Within DFT (LDA), a La atom occupying an Y lattice site (LaY) (next to 3 As and 3 Te) in Y₃AsTe₂ (P3̄m1) (substituted fraction x = 1/12) (remark: doubtful: it includes the strain energy of another functional's geometry) is found to have a substitutional energy of -0.06 eV. Within hybrid DFT (HSE06), the (100) surface of AlB5N6 (C2) (11.9 Å film) is found to have a calculated band gap E_g of 3.47 eV. Within hybrid DFT (HSE06), Ca₃ScCoO₆ (R3̄c) is found to have a calculated largest E_g near the Fermi energy of 4.668 eV and a calculated occupied-unoccupied gap of 4.668 eV. Ni4Au2CuAgPb8 (C2/m) was studied in hybrid DFT (HSE06) (remark: doubtful: it includes the strain energy of another functional's geometry), where its E_f equals 0.05 eV/atom. Within DFT (r2SCAN), La4Ce2CoSn2 (Amm2) (remark: doubtful: it includes the strain energy of another functional's geometry) is found to have an E_f of -0.35 eV/atom. Within DFT-PBEsol, a (110) film of ZrPtZnIn (about 9 Å thick) (remark: doubtful) is found to have a work function Φ of 4.49 eV. Within HISS, titanium(II) bromide (C2/m) (remark: doubtful: the cells may be in different spin or electronic states, so their differences needn't come from the stated change) is found to have a calculated largest E_g near the Fermi energy of 0.543 eV. Al2B3As3Sb2 (Imm2) was studied in DFT-PBEsol, where its lowest zone-centre optic mode frequency (negative when imaginary) equals 51.53 cm-1. Mg substituting for Zn (next to 2 Cu and 10 Zn) in CuZn8 (I4/mmm) (1 in 24) was studied in DFT-PBEsol, where its substitutional energy equals -0.07 eV. hcp Al (P63/mmc) was studied in optPBE-vdW, where its electronic DOS in a window of about ±0.4 eV centered on the Fermi energy equals 0.435 states/eV per atom. Zn₂Si₂AsP₃ (C2) was studied in hybrid DFT (HSE06), where its atomic volume equals 19.6 Å³/atom. Within hybrid DFT (HSE06), InGa₂As₂Sb (010) (Cm) (6.3 Å slab) is found to have a surface energy of 0.58 J m-2. Within hybrid DFT (HSE06), bismuth(III) phosphate (100) (Cmcm) (3.5 Å slab) is found to have a ⟨d_NN⟩ of 1.645 angstrom, a vertical distance between the film's topmost and bottommost nuclei of 2.411 angstrom and a shortest interatomic distance d_min of 1.528 angstrom. PbHg₄Se₅ (Imm2) was studied in hybrid DFT (HSE06), where its calculated band gap E_g equals 1.06 eV. Within AM05, the neutral Y vacancy (VY) in MgYPd₂ (P4/mmm) (32-atom cell, chemical potentials of the pure elements) (remark: doubtful: it includes the strain energy of another functional's geometry) is found to have a formation energy E_f of 2.64 eV. Within hybrid DFT (HSE06), CsMgTlF4 (I4mm) is found to have a calculated largest E_g near the Fermi energy of 5.569 eV and a calculated occupied-unoccupied gap of 5.569 eV. CuPtSb (110) (F4̄3m) (8.6 Å slab) was studied in hybrid DFT (HSE06), where its electronic DOS in a window of about ±0.2 eV centered on the Fermi energy equals 0.400 states/eV per atom. Within r²SCAN+SOC, Rb₂TeCl₄Br₂ (I4/mmm) is found to have an atomic volume of 32.3 Å³/atom. Within DFT-PBEsol, FePt4Zn (P4/mmm) is found to have a polycrystalline shear wave velocity of 2.239 km s⁻¹ and a θ_D from the mean sound velocity of 309.5 K. A Bi atom occupying a Sn lattice site (BiSn) (site 4 of 6) in ordered Sn₀.₅Ge₀.₂₅Si₀.₂₅ (Pm) (substituted fraction x = 1/12) was studied in DFT-PBEsol, where its electronic DOS in a window of about ±0.4 eV centered on the Fermi energy equals 0.178 states/eV per atom. GdRhSi (Pnma) was studied in DFT (r2SCAN), where its magnetic moment per atom equals 2.41 μ_B/atom. The (001) surface of TiPdAu2 (Pmmn) (9.9 Å film) was studied in DFT (r2SCAN), where its work function Φ equals 4.74 eV. A neutral Am vacancy in AmO2 (Fm-3m) (24-atom cell) was studied in mBEEF, where its total spin moment per cell equals 31 Bohr magnetons and its maximum atom-resolved spin moment equals 5.088 Bohr magnetons. Within optPBE-vdW, a Ge atom occupying a Bi lattice site (GeBi) in YBiO₃ (C2/c) (substituted fraction x = 1/8) (remark: doubtful: it includes the strain energy of another functional's geometry) is found to have a substitutional energy of 0.56 eV. Mg₂YPd₄Al (112̄0) (R3̄m) (4.5 Å slab) was studied in HISS, where its calculated band gap E_g equals 0.00 eV. A Mn atom occupying a Fe lattice site (MnFe) in NaLa₂FeO₆ (R3̄) (substituted fraction x = 1/4) was studied in DD-RSH-CAM (remark: doubtful), where its calculated largest E_g near the Fermi energy equals 1.802 eV. Within DFT-PBEsol, CrPt₅ (P6̄2m) is found to have a magnetic moment per atom of 0.40 μ_B/atom. Within DFT-PBEsol, NiNbO₄ (I4₁md) is found to have a hole effective mass m_h* harmonically averaged over directions of 0.985 m_0, a shear modulus (VRH average) of 84.46 GPa, an aggregate Young's modulus Y (VRH) of 221.6 GPa, an elastic stiffness c11 of 365.6 GPa, an elastic stiffness c12 of 29.58 GPa and an elastic stiffness c13 of 158.2 GPa. MgRh3In2 (P4/mmm) was studied in DFT (r2SCAN), where its electronic DOS in a window of about ±0.4 eV centered on the Fermi energy equals 0.271 states/eV per atom. Within DFT-PBEsol, Sc₄Y₄As₄Bi₃Sb (R3m) is found to have an elastic stiffness c44 of 59.77 GPa, a max. Γ phonon freq. (computed cell) of 231.5 cm-1, an excess enthalpy over a mechanical mixture of R3m ScYAsSb and R3m ScYAsBi of 1.193 meV/atom, a polycrystalline Poisson's ratio ν (Hill average) of 0.270, a longitudinal wave speed c_L in a polycrystal of 4.384 km s⁻¹ and a polycrystalline shear wave velocity of 2.461 km s⁻¹. V₅CoPt₄ (110) (P4/mmm) (3.8 Å slab) was studied in r²SCAN+rVV10, where its surface energy equals 3.00 J m-2. Ti₃Ru₂Pt (P4/mmm) was studied in MACE-MPA-0 (machine-learned potential), where its atomic volume equals 15.0 Å³/atom.